monoclinic SeTa4Te5 [Pm, monoclinic] / optB88-vdW (remark: doubtful: it includes the strain energy of another functional's geometry) / Ta2Se3–Ta2Te3 mixing energy (P21/m endmembers as reference): 10.08 meV/atom